Calculated properties

Task: estimate the RPBE//rev-vdW-DF2 result for an adlayer of NO on Al-terminated NiAl(100) (1.0 nm² cell) (remark: not checked against measurements; the surface itself rearranges; at best metastable in rev-vdW-DF2).
Answer: adsorption energy per adsorbate averaged over the adlayer, 11.0 per square nanometre, negative if bound -2.33 eV

Task: estimate the optB88-vdW//rev-vdW-DF2 result for the reaction AlHCl* → AlH* + Cl* on Al-terminated D023-ZrAl3(110) (remark: the same calculation in rev-vdW-DF2 missed its lab check).
Answer: barrier height from the adsorbed reactant to the transition state 0.23 eV

Q: What does r²SCAN + T-matrix and Boltzmann transport give for Cu at an interstitial site (Cuᵢ) in rutile SnO₂ [P4₂/mnm] (defect charge +2, spin moment 1 μ_B, n_def = 1×10²⁰ cm⁻³, scattering by free carriers excluded, direction-averaged) (remark: this method missed its lab check on dopants that give free carriers; the defect's scattering is probably a little low; leaves out scattering by the defect's spin or reorientation)?
A: The lattice thermal conductivity κ_L at 200 K is 41.8 W/m-K, the lattice thermal conductivity κ_L at 400 K is 23.2 W/m-K and the lattice thermal conductivity κ_L at 600 K is 16.3 W/m-K.

Task: estimate the binary-encounter-Bethe (BEB) theory on G0W0 levels//ωB97X-D3(BJ) result for gaseous BCl2(NCO) (name: dichloro(isocyanato)borane) (remark: not checked against measurements).
Answer: total EI cross section (100 eV) 12.2 Å², total EI cross section (200 eV) 9.83 Å², total EI cross section (500 eV) 5.84 Å² and total EI cross section (1000 eV) 3.56 Å²

Q: What does ωB97M-V/SMD//B3LYP-D4 give for acidic Si–O hydrolysis (cluster: Si(OSiH₃)(OH)₂-OSiH₃, model for: SiO₂, etchant: aq. H₃O⁺) (microsolvated by 6 extra waters, 1 mol/L etchant, associative route) (remark: this method missed its lab check; probably too high, as the hydronium must stay beside the bond)?
A: The E_elec(PC) rel. to isolated reactants is -33.4 kJ mol⁻¹.

Q: What does transition-state theory on rev-vdW-DF2//r²SCAN+rVV10 give for the reaction Si-H* + Sb(NMe2)3 → Si-Sb(NMe2)2* + HNMe2 (ligand exchange on a hydrogen-ended surface) on H-saturated Si(100)-(2×1) dimer surface, one H per dimer atom (1.18 nm² surface cell) (remark: not checked against measurements)?
A: The log10 of the rate coefficient in s⁻¹ for crossing the barrier out of the adsorbed state at 100 °C is 6.9, the log10 of the rate coefficient in s⁻¹ for crossing the barrier out of the adsorbed state at 200 °C is 8.1, the log10 of the rate coefficient in s⁻¹ for crossing the barrier out of the adsorbed state at 300 °C is 8.9 and the log10 of the rate coefficient in s⁻¹ for crossing the barrier out of the adsorbed state at 400 °C is 9.4.

Q: What does r²SCAN with a full core hole give for an O atom (neighbours Zn at 1.84 Å (which has 3 O), Zn at 1.89 Å (4 O), In at 2.07 Å (5 O); 2.65 Å from the defect) at an O vacancy (charge 0; the missing O was bonded to 3 In and 1 Zn; nearest metals In at 1.8 Å, In at 2.1 Å, Zn at 2.4 Å, In at 2.4 Å and Ga at 2.9 Å) in amorphous 3:1:1 indium-gallium-zinc oxide (convolved with a 1 eV broadening function, energies calibrated on the observed peak of ZnO) (remark: such values missed their lab check; a learned potential made the glass)?
A: The E_onset (O K-edge, σ = 0.25 Mb) is 531.66 eV, the center of gravity of the O K-edge absorption from 528 to 548 eV is 538.68 eV, the 1st peak energy in O K-XANES (of 4 peaks) is 533.5 eV, the energy of the 2nd of 4 maxima in the oxygen K-edge X-ray absorption spectrum is 535.1 eV, the energy of the 3rd of 4 absorption maxima at the oxygen K edge is 543.1 eV and the energy position of peak 4 of 4 in the O K-edge X-ray absorption near-edge structure is 546.6 eV.

Q: What does rev-vdW-DF2 give for the reaction Ru(acac)2(CO)2* → Ru(acac)(CO)2* + acac* on Al-terminated RuAl(100) precovered with 1.9 CH3CH(CH2)CH3 per nm² (1.61 nm² cell, acac: acetylacetonate) (remark: this method missed its lab check on clean surfaces' barriers; the clean surface was searched harder than the layer)?
A: The TS energy shift, covered minus clean surface, gas-referenced is -0.64 eV.

Task: estimate the LAK with a full core hole on r²SCAN geometries result for an O atom (of a hydroxyl; neighbours Ga at 1.89 Å (which has 4 O), Ga at 2.00 Å (5 O); H at 0.967 Å; 0.97 Å from the defect) at interstitial H (charge +1; as a hydroxyl; nearest metals Ga at 2.5 Å, Ga at 2.5 Å, Ga at 2.7 Å, Ga at 2.8 Å and Ga at 3.1 Å) in amorphous indium gallium oxide with an atomic In:Ga ratio of 1:5 (remark: such values missed their lab check; a learned potential made the glass).
Answer: ΔE_onset (O K-edge XAS, relative to the same atom without the defect) 1.16 eV and shift in the center of gravity of the O K-edge absorption relative to the same atom without the defect 0.71 eV

Q: What does HSE06//r²SCAN+rVV10 give for amorphous Al₂O₃ with 2.7 HBr nm⁻² adsorbed on the clean surface (1.11 nm² surface cell) (remark: a rebuilt layer, which a real surface needn't reach; one patch of a glass that a learned potential made)?
A: The modification-induced vacuum level shift, measured against the potential deep inside the slab is 0.04 eV.

Q: What does r²SCAN on r²SCAN+rVV10 geometries give for a free-standing HfO₂ slab (parent phase: tetragonal P42/nmc, orientation: (101), cation layers: 6) (indexed on a 3.6 × 3.6 × 5.2 Å cell, with 2 H2O taken up on each face, doped with 1 Ti for Hf per 45 Å² cell, dopants in the outermost cation layer at the face with the lower vacuum level before doping) (remark: not checked against measurements; includes the doped film's leaving its phase; sensitive to the arrangement of H)?
A: The doping-induced change in the vacuum-level step (face with the higher undoped vacuum level minus face with the lower) is 1.66 eV.

Q: What does rev-vdW-DF2 give for Si₃H₈* → SiH₃SiH₂SiH₂* + H* on Si-terminated tetragonal WSi₂(112) with 14.5 preadsorbed Si atoms/nm² (surface cell area 1.24 nm²) (remark: this method missed its lab check on clean surfaces' barriers; the surface itself rearranges; an adsorbed state may be short-lived; the barrier may be far too high, as the path may not begin at the reactant's lowest pose; the search may have missed a lower arrangement of the layer)?
A: The activation barrier for the back reaction starting from separately adsorbed products is 1.81 eV.

Q: What does PBEsol ΔSCF on r²SCAN geometries give for a Ga–Zn defect pair (Ga_In–Zn_In) in bixbyite In₂O₃ [Ia3̄] (charge -1, on the In site with 6 O at 2.18 Å and the In site with 6 O at 2.13 to 2.23 Å, atom: O with 1 Ga at 1.99 Å, 2 In at 2.12 to 2.19 Å and 1 Zn at 2.30 Å, 2.0 Å from the defect) (remark: such values missed their lab check)?
A: The O 1s XPS chemical shift relative to the defect-free host is -0.70 eV.

Task: estimate the harmonic transition-state theory on rev-vdW-DF2 result for the reaction Si3H8* → SiH3SiHSiH3* + H* on Si-terminated NbSi2(10-12) precovered with 7.8 CH3O per nm² (1.53 nm² cell) (remark: this method missed its lab check on clean surfaces' barriers; the surface itself rearranges; the layer rearranges into a higher form than its reference, and a lower one may exist; the barrier may be too low, as DFT didn't follow the whole path).
Answer: log10(k_rev/s⁻¹) at 300 °C, per site at unit coverages 4.5

Task: estimate the LAK on r²SCAN geometries result for a Ga atom (bonded to 4 O; 2.64 Å from the defect) at interstitial H (charge -1; as a hydroxyl; nearest metals Zn at 2.3 Å, Zn at 2.4 Å, Ga at 2.6 Å, Zn at 2.8 Å and Ga at 3.1 Å) in amorphous 1:2:1 indium-gallium-zinc oxide (remark: such values missed their lab check; a learned potential made the glass; metals trap two of the electrons, and in HSE06 such forms are almost never as stable as charge +1).
Answer: C_Q(⁷¹Ga) -17.2 MHz

Q: What does LDA on r²SCAN+rVV10 geometries give for an isolated slab with 6 metal-atom layers built from bulk P21/c Hf₀.₅Zr₀.₅O₂ in the (1̄11) orientation (Hf and Zr in alternate planes, bare, 1 Ba on Hf sites and 1 O vacancy per 44 Å² cell, dopants in the outermost cation layer) (remark: the same calculation in r2SCAN+rVV10 missed its lab check)?
A: The ΔE_seg(Ba) relative to the central layer, negative favors segregation is -2.917 eV per Ba.

Q: What does TASK on r²SCAN+rVV10 geometries give for (001)-oriented polar orthorhombic Hf₀.₅Zr₀.₅O₂ (space group Pca2_1) between short-circuited (110)-oriented molybdenum electrodes (8 cation planes thick, ordered alloy, bcc Mo strained to fit the film, abrupt single-domain model, polarization counted from cubic fluorite, with Ti in place of all the outermost cations at its top interface, at the top electrode) (remark: the same calculation in r2SCAN+rVV10 missed its lab check; includes any change in the interface's bonding)?
A: The Φ_n(P away from electrode) − Φ_n(P toward electrode) is -1.09 eV.

Q: What does r²SCAN+rVV10 give for a Si atom (bonded to 3 O and C) of intact adsorbed (3-aminopropyl)triethoxysilane on Ru(0001) (clean surface) (areal coverage of 0.63 per square nanometer)?
A: The Si-O bond length (min) is 1.63 Å, the longest Si–O bond length is 1.65 Å, the Si–C bond length is 1.85 Å and the z − z(top heavy atom of the adsorbate-free surface) is 3.0 Å.

Task: estimate the DFT-PBEsol result for P segregant at the O-terminated Rh(111)/SiO₂(0001) coincidence interface (SiO₂ as α-quartz) (A = 0.81 nm² per solute, coincidence lattice of 13:4 surface meshes, azimuthal rotation 13.9°, SiO₂ strained by -1.5% and -1.5%) (remark: not checked against measurements; an idealized interface, with no sites tried inside the SiO2; a lower, rearranged form isn't counted; may depend strongly on the coverage).
Answer: min E_seg vs. substitutional solute in bulk Rh (E_seg < 0: segregation favored) -1.42 eV

Q: What does harmonic transition-state theory on r²SCAN+rVV10//rev-vdW-DF2 give for the reaction Ni(CO)4* → Ni(CO)3* + CO* on Ni/Si-terminated NiSi(111) precovered with 5.2 Cl per nm² (1.16 nm² cell) (remark: the same calculation in rev-vdW-DF2 missed its lab check on clean surfaces' barriers; the barrier may be far too high, as the path may not begin at the reactant's lowest pose; the layer rearranges into a higher form than its reference, and a lower one may exist; the search may have missed a lower arrangement of the layer; the barrier may be far too high, as the top wasn't joined to the reactant; no saddle, as the path falls straight to the products; may be too fast, as any rise to the separated fragments isn't counted)?
A: The log10(reaction probability per collision from the gas) at 300 °C, site blocking by the layer ignored is -9.2.

Task: estimate the r²SCAN + Landauer transport result for Ag at the Σ13 (431)[-111] symmetric tilt grain boundary in bcc Mo (substituting for Mo, 0.99 solute atoms per nm²) (remark: this method missed its lab check on pure metals' clean boundaries; may not be converged).
Answer: solute contribution to the specific grain boundary resistance 0.036 fΩ m², specific resistance 0.847 fΩ m², mean probability of electron backscattering at the interface 50.1 % and area-normalized Landauer conductance 0.5918 ×10¹⁵ S/m²

Q: What does LAK ΔSCF on r²SCAN geometries give for a Zn atom (neighbours O at 1.95, 2.05, 2.12 and 2.42 Å; H at 1.74 Å; nearest metal Ga at 2.96 Å; 1.74 Å from the defect) at an O vacancy with one H 2.3 Å away (charge -1; as H on metal; the missing O was bonded to 2 Ga and 1 Zn; the metals nearest to the vacant site are Ga at 1.6 Å, Ga at 1.8 Å, Zn at 2.5 Å, Zn at 2.9 Å and Zn at 3.3 Å) in amorphous Ga-Zn oxide (Ga:Zn = 1:5) (remark: not checked against measurements; a learned potential made the glass; metals trap two of the electrons, and in HSE06 such forms are almost never as stable as charge +1; without the cell's charged background, about 0.2 eV higher per unit of positive charge)?
A: The Zn 2p binding energy relative to the average for zinc in the defect-free film is 0.02 eV.

Task: estimate the DFT (r2SCAN) result for GeTe [R3m] (polar rhombohedral structure, in compression along [10-10], other stresses relaxed) (remark: past the first instability in r2SCAN).
Answer: d(Ge–Te) of the most stretched bond at compressive strain ε_c = 24% 3.564 Å

Task: estimate the optB86b-vdW on r²SCAN geometries result for a Si substitutional on C (Si_C) in NbC [Fm3̄m] (element-rich limits at μ_i = μ_i(pure element) or where a vacancy formation energy reaches zero, other compounds neglected) (remark: not checked against measurements).
Answer: Si impurity formation energy in the Nb-rich limit, referenced to bulk Si 3.07 eV and Si impurity formation energy in the C-rich limit, referenced to bulk Si 3.19 eV

Task: estimate the hybrid DFT (HSE06) result for an O vacancy in amorphous In-Ga-Sn oxide (In:Ga:Sn = 4:1:1) (mean over 3 sites with 3 In + 1 Sn around the O site) (remark: a learned potential made the glass; probably too shallow; leaves out levels buried in the valence band; some of its traps are shallow in r2SCAN, and may ionise in a larger cell).
Answer: position of the filled Kohn-Sham defect state relative to the CBM, q = 0 -0.78 eV

Q: What does LC-ωPBE-D3(BJ)/SMD//B3LYP-D4 give for the aqueous cleavage of the Si-Si bond of SiH2-Si on an edge of a ten-atom cage cut from silicon and capped with H, as on a (100) face (a cluster model of silicon) by HF (3 further explicit waters, etchant at 1 mol/L, associative path) (remark: this method missed its lab check; rough, as its top isn't a saddle)?
A: The overall free-energy barrier ΔG‡ (25 °C, largest climb from the reactants or any earlier minimum) is 108.0 kJ mol⁻¹ and the log10 k (Eyring, per bond, k in s⁻¹, 25 °C, 1 M etchant) is -6.1.

Q: What does LAK on r²SCAN geometries give for an O atom (bonded to 3 Ga; 2.11 Å from the defect) at interstitial H (charge +1; as a hydroxyl; nearest metals Ga at 2.5 Å, In at 2.6 Å, In at 2.9 Å, Ga at 3.1 Å and Ga at 3.2 Å) in amorphous indium gallium oxide with an atomic In:Ga ratio of 1:1 (remark: such values missed their lab check; a learned potential made the glass; the sign means little, as η is near 1)?
A: The ¹⁷O quadrupolar coupling constant C_Q is -3.33 MHz.

Task: estimate the RPBE//r²SCAN+rVV10 result for the reaction In(en)* + 3 F* → In vacancy + InF3(en)(g) (en = ethylenediamine) at a top In atom (originally bonded to 6 F) on InF3(01-12) (1.17 nm² cell) (remark: not checked against measurements).
Answer: desorption energy of the etching product 3.06 eV

Q: What does rev-vdW-DF2 give for Zr/1T-HfS₂ monolayer (single adatom) (remark: the same calculation in r2SCAN+rVV10 missed its lab check on metal adatoms)?
A: The E_ad, free-atom reference (negative for exothermic adsorption) is -5.470 eV.

Task: estimate the LAK with a full core hole on r²SCAN geometries result for the mean spectrum of 64 random O atoms in amorphous 3:2:1 indium-gallium-zinc oxide (defect-free, 1 eV broadening, energy axis calibrated against the measured ZnO peak) (remark: not checked against measurements; a learned potential made the glass).
Answer: X-ray absorption cross section at the single peak of the oxygen K edge 0.89 Mb

Task: estimate the PBE0-D3(BJ)/SMD//B3LYP-D4 result for germanium–germanium bond cleavage of GeH(GeH₃)(OH)–GeH₃ by HF with H₃O⁺ in water, modelling germanium (3 extra explicit H2O, preassociated etchant at 1 mol/L, alternative to the lowest path found, direct route, no adduct) (remark: this method missed its lab check; the vibrations don't confirm a saddle; ωB97M-V's barriers for Ge and SiGe are far above those from measured etch rates).
Answer: overall free-energy barrier ΔG‡ (25 °C, largest climb from the reactants or any earlier minimum) 155.2 kJ mol⁻¹

Q: What does RPBE on rescaled r²SCAN geometries give for an unsupported 1.19-nm-thick nanosheet with (101) faces, made of MoSi₂ [I4/mmm] (12 atomic layers, Si termination top and bottom, bulk-truncated d_12(Si–Mo) = 0.99 Å, ordered F adatoms (7.4 nm⁻²) on the top face only, 300 K, I ∥ [11̄1̄]) (remark: not checked against measurements)?
A: The Sharvin conductance per unit width with E_F shifted by -0.2 eV is 3.53 G₀/nm, the Sharvin conductance per unit width with E_F shifted by -0.1 eV is 3.52 G₀/nm, the Sharvin conductance per unit width with E_F shifted by +0.1 eV is 3.36 G₀/nm and the Sharvin conductance per unit width with E_F shifted by +0.2 eV is 2.78 G₀/nm.